Computed values

r2SCAN+rVV10 gives Zn3O2Te (space group Cc) a net magnetic moment of 0.0 μB/atom.
r2SCANh predicts that ordered CsMnSn0.5Ge0.5F3 (space group C2221) has a net magnetic moment of 0.0 μB/atom.
r²SCAN predicts that AlAsO4 (space group P-421m) has a net magnetic moment of 0.0 μB/atom.
r2SCAN+rVV10 gives Hg3(BH4)2Te2 (space group C2) a net magnetic moment of 0.0 μB/atom.
r2SCAN+U predicts that ZrV2O5 (space group Pnma) has a net magnetic moment of 0.0 μB/atom.
r²SCAN gives Sr2ZnSeO6 (space group R-3m) a net magnetic moment of 0.0 μB/atom.
r2SCAN+rVV10 gives Ga2GeTe4 (space group P21/m) a net magnetic moment of 0.0 μB/atom.
r2SCAN+rVV10 gives MgHgGe (space group Pnma) a net magnetic moment of 0.0 μB/atom.
r2SCAN+U predicts that YNi2F7 (space group P212121) has a net magnetic moment of 0.0 μB/atom.
r²SCAN predicts that CoZn (space group P4/mmm) (remark: the magnetic order is undecided) has a net magnetic moment of 0.7 μB/atom.
r²SCAN gives KGd4H3Br8 (space group P-6m2) (remark: the magnetic order is undecided) a net magnetic moment of 0.0 μB/atom.
r²SCAN predicts that K5TiWO2F11 (space group Cm) has a net magnetic moment of 0.0 μB/atom.
r2SCAN+rVV10 predicts that ErYO2(SeO4) (space group P-1) (remark: 4f moments left out) has a net magnetic moment of 0.0 μB/atom.
r²SCAN gives YV5Co3 (space group I4/mmm) a net magnetic moment of 0.2 μB/atom.
r2SCAN+U predicts that In2MoO5 (space group Cc) (remark: the magnetic order is undecided) has a net magnetic moment of 0.2 μB/atom.
r²SCAN gives Ta3Pt4C (space group P63/m) (remark: the magnetic order is undecided) a net magnetic moment of 0.2 μB/atom.
r²SCAN gives Bi2SnO6 (space group P-31c) a net magnetic moment of 0.0 μB/atom.
r²SCAN predicts that MgTiNb2 (space group P4/nmm) (remark: the magnetic order is undecided) has a net magnetic moment of 0.0 μB/atom.
r²SCAN gives SrGePN3 (space group P3121) a net magnetic moment of 0.0 μB/atom.
r2SCAN+D4 gives cyclododecasulfur (S) a net magnetic moment of 0.0 μB/atom.
r2SCAN+rVV10 predicts that Ni3V5Te8 (space group Pm) (remark: the magnetic order is undecided) has a net magnetic moment of 0.1 μB/atom.
HSE predicts that double perovskite Sr2MgOsO6 has a net magnetic moment of 0.0 μB/atom.
r²SCAN gives monoclinic GeP (space group C2/m) a net magnetic moment of 0.0 μB/atom.
r²SCAN predicts that BeSi3O (space group P1) has a net magnetic moment of 0.0 μB/atom.
r2SCAN+rVV10 predicts that Y2SbTeCl (space group R3m) has a net magnetic moment of 0.0 μB/atom.
r²SCAN gives Hf2Nb3S2 (space group I4/mmm) a net magnetic moment of 0.0 μB/atom.
r²SCAN predicts that Sc4Si3 (space group Cmcm) (remark: the magnetic order is undecided) has a net magnetic moment of 0.1 μB/atom.
r2SCAN+rVV10 gives NdTiTe3 (space group Cmcm) (remark: 4f moments left out) a net magnetic moment of 0.1 μB/atom.
r²SCAN predicts that HfInGa2 (space group Cmcm) has a net magnetic moment of 0.0 μB/atom.
r²SCAN predicts that cubic Laves phase NbCo2 has a net magnetic moment of 1.1 μB/atom.
r2SCAN+rVV10 gives YBiO (space group P4/nmm) a net magnetic moment of 0.0 μB/atom.
r2SCAN+rVV10 predicts that CrVTe4 (space group P21/c) has a net magnetic moment of 0.9 μB/atom.